Crystal  Space group  Case  Theory  Remark  Result
cubic W-Ir-Ni compound WIrNi4  F-43m  (001) plane strained biaxially by -0.5%  DFT (r2SCAN)  -  density of states N(E) averaged over approximately EF ± 0.2 eV 1.020 states/eV per atom; E_strained − E_unstrained 0.997 meV atom⁻¹; average in-plane normal stress (+ tensile, − compressive) -2.570 GPa
orthorhombic Ba3As2Si2  Immm  -  DFT (r2SCAN)  -  ρ 4.857 g/cm³; avg. NN distance rNN 2.874 angstrom; unit-cell parameter a 4.651 angstrom; b-axis length 4.896 angstrom; c lattice constant 18.55 angstrom; average distance from the As site to its 2 nearest neighbors 2.602 angstrom
triclinic Au2ZnSiSeTe3  P1  -  PET-MAD-S 1.6 (machine-learned potential)  -  Voigt–Reuss–Hill shear modulus 10.20 GPa; polycrystalline Young's modulus (Hill) 26.70 GPa; νH 0.308; polycrystalline longitudinal sound velocity 2.344 km s⁻¹; polycrystalline transverse sound velocity 1.234 km s⁻¹; θD^el 133.1 K
tetragonal lanthanum lutetium vanadium oxide LaLuV2O8  I-4m2  (100) plane strained biaxially by -2.4%  DFT (r2SCAN)  -  average electron effective mass 1.20 m_e
hexagonal trizinc dinitride (Zn3N2)  P63/mmc  -  DFT-PBEsol  -  V/N 12 Å^3/atom
rhombohedral Ge4SnSe2Te3  R3m  -  DFT (r2SCAN)  -  mh* (harmonic average over directions) 0.441 m_e
Co3Pt2Cu  C2/m  -  DFT-PBEsol  -  V/N 12 Å^3/atom
tetragonal calcium wolframate (CaWO4)  I41/a  uniaxially strained by -1.5% along [001]  vdW-DF3-opt1  -  theoretical E_gap 4.0 eV
monoclinic Co-Pt-Ni compound Co4PtNi3  C2/m  -2.25% biaxial strain parallel to (100), zero out-of-plane strain  DFT (r2SCAN)  -  density of states N(E) averaged over approximately EF ± 0.2 eV 0.996 states/eV per atom; degree of spin polarisation around EF -70.33 %; maximum spin magnetic moment on a single atom 1.916 μB
tetragonal yttrium silver selenide YAgSe2  P-421m  -  DFT-PBEsol  without LO-TO splitting  highest phonon wavenumber at q = 0 (without LO–TO splitting) 199 cm^-1
rhombohedral SrGaB2O6  R-3  -  MACE-MPA-0 (machine-learned potential)  without LO-TO splitting  highest phonon wavenumber at q = 0 (without LO–TO splitting) 1075 cm^-1
rhombohedral Pd-In-Sn compound Pd3In2Sn3  R-3m  at p = 20 GPa  DFT-PBEsol  -  V/N 17 Å^3/atom
orthorhombic TaNbZr2Ti4As4  Amm2  -  HSEsol  -  theoretical E_gap 0.0 eV
cubic Ir-Sn compound Ir7Sn  Fm-3m  -  hybrid DFT (HSE06)  doubtful: the average over energy may be far from the value at the Fermi level itself, and can even change the other way  density of states N(E) averaged over approximately EF ± 0.2 eV 0.495 states/eV per atom
ordered inverse spinel dizinc titanate  -  (001) plane strained biaxially by -0.75%  DFT (r2SCAN)  -  average electron effective mass 1.76 m_e
tetragonal Fe-Co-Ga compound FeCo2Ga3  P4/mmm  -  DFT (LDA)  -  magnetization M 0.0 μB per atom
TaPt6Sn  P4/mmm  -4.5% biaxial strain in the (001) plane, other dimensions held  hybrid DFT (HSE06)  -  theoretical E_gap 0.0 eV
antiperovskite Ba3SnO  Pm-3m  +1.5% biaxial strain in the (001) plane  DFT (r2SCAN)  -  E_strained − E_unstrained 3.374 meV atom⁻¹; average in-plane normal stress (+ tensile, − compressive) 1.107 GPa
tetragonal Na-Mn-Bi compound NaMnBi  P4/nmm  -  DFT-PBEsol  -  V/N 27 Å^3/atom
A15 Ti3Ir  Pm-3n  +1.5% uniaxial strain along [110]  PBEsol+DMFT  -  max. long-lived d moment (PM state) 0.198 μB; max. instantaneous d moment 1.633 μB; quasiparticle mass renormalisation 1.178
tetragonal calcium gallium sulfide (CaGa2S4)  I422  -  DFT-PBEsol  -  mh* (harmonic average over directions) 0.732 m_e
trigonal barium scandium rhodium oxide BaScRhO6  P-31c  -3% biaxial strain parallel to (0001), zero out-of-plane strain  PBEsol+DMFT  -  max. long-lived d moment (PM state) 0.597 μB; max. instantaneous d moment 1.650 μB; quasiparticle mass renormalisation 1.425
monoclinic C6H5NO3  P21/m  at p = 1 GPa  DFT (LDA)  -  mh* (harmonic average over directions) 2.476 m_e
tetragonal hafnium molybdenum germanide Hf2MoGe2  P4/mbm  -  DFT (LDA)  -  formation energy from the elements -0.7 eV per atom